First-principles data

compound	symmetry	case	functional	result
NiCu5Sn2	Pmm2	-	DFT (PBEsol)	mean density of states in a window of roughly ±0.2 eV centred on E_F 0.342 states/eV per atom
MoIr2Co	Amm2	-	HSE06 hybrid DFT	mean density of states in a window of roughly ±0.2 eV centred on E_F 0.345 states/eV per atom; spin polarization around the Fermi energy 26.91 %; largest local magnetic moment (spin contribution) 2.064 Bohr magnetons
Mn4GaC2As	P-6m2	ferromagnetically ordered	BEEF-vdW	mean density of states in a window of roughly ±0.2 eV centred on E_F 0.608 states/eV per atom; spin polarization around the Fermi energy -17.51 %; largest local magnetic moment (spin contribution) 2.119 Bohr magnetons
TaSi3C2Ge2	P-4m2	-	DFT (PBEsol)	mean density of states in a window of roughly ±0.2 eV centred on E_F 0.315 states/eV per atom
CaIr2In2	I4/mmm	under uniaxial strain of +3% in the [001] direction, other dimensions fixed	v2-sregTM	mean density of states in a window of roughly ±0.2 eV centred on E_F 0.465 states/eV per atom
TiPdAu6	C2/m	+2% uniaxial strain along [100], other dimensions held	DFT (PBEsol)	mean density of states in a window of roughly ±0.2 eV centred on E_F 0.614 states/eV per atom; strain energy 4.462 meV per atom; σ (uniaxial, tension positive) 4.276 GPa
Sc3CoSn3Ge2	P-62m	-	HSE06 hybrid DFT	mean density of states in a window of roughly ±0.2 eV centred on E_F 0.648 states/eV per atom
WAs	Pnma	(001) in-plane biaxial strain of +2%	DFT (PBEsol)	mean density of states in a window of roughly ±0.2 eV centred on E_F 0.456 states/eV per atom; strain energy 9.366 meV per atom; half-trace of the in-plane stress tensor (compression negative) 4.521 GPa